Simulation summary

ZrCp(NMe2)3 adsorbed on fluorinated rutile SnO2(110), with 4.7 terminal F and 4.7 bridging F per nm², coverage 0.78 per nm², intact | r²SCAN+rVV10 (remark: the gap nearly closes, so it's sensitive to the cell and method; a lower structure may have been missed; at best metastable, as a reacted form is lower in r2SCAN+rVV10) | d_min(Zr_ads-F_surf) 2.23 angstrom | largest change in Zr–N bond distance upon adsorption 0.316 angstrom | largest change in Zr–C bond distance upon adsorption -0.071 angstrom | largest change in C–N bond distance upon adsorption -0.012 angstrom